Computed values

DFT-r2SCAN run on Pd8 Sb1 [I4/mmm] finished: net magnetic moment = 0.00 μB/atom
r2SCAN+rVV10 run on Bi2 Fe1 Mo1 O7 [P4₁] (remark: the magnetic order is undecided) finished: net magnetic moment = 0.36 μB/atom
r2SCAN+U run on Cu2 Ni1 O3 [C2/c] finished: net magnetic moment = 0.00 μB/atom
DFT-HSE06 run on Ba1 O3 Tc1 [P6₃/mmc] finished: net magnetic moment = 0.00 μB/atom
HSEsol run on Cu1 Na2 Sb1 [Cmcm] finished: net magnetic moment = 0.00 μB/atom
DFT-r2SCAN run on Mo1 Nb2 O6 [P4₂nm] finished: net magnetic moment = 0.00 μB/atom
DFT-r2SCAN run on H3 La1 Rh1 [Pm3̄m] finished: net magnetic moment = 0.00 μB/atom
r2SCAN+rVV10 run on As3 Sc4 [Pnma] (remark: the magnetic order is undecided) finished: net magnetic moment = 0.19 μB/atom
DFT-r2SCAN run on Cd2 Cu2 O5 [I4₁/amd] finished: net magnetic moment = 0.00 μB/atom
DFT-r2SCAN run on Ba1 C1 [C2/m] finished: net magnetic moment = 0.00 μB/atom
DFT-r2SCAN run on TaPd2Ge3 [Pbam] finished: net magnetic moment = 0.00 μB/atom
DFT-r2SCAN run on Ag1 Ca1 Cl4 Cu1 [C2/m] finished: net magnetic moment = 0.00 μB/atom
DFT-r2SCAN run on Pt1 Sn1 Y1 [Pnma] finished: net magnetic moment = 0.00 μB/atom
r2SCAN+U run on Ca1 Mn3 O12 V4 [C2/m] finished: net magnetic moment = 0.95 μB/atom
DFT-r2SCAN run on Ag1 O8 P2 Zn2 [I4cm] finished: net magnetic moment = 0.00 μB/atom
DFT-r2SCAN run on Co1 Ir4 Mn3 [P3̄m1] finished: net magnetic moment = 0.00 μB/atom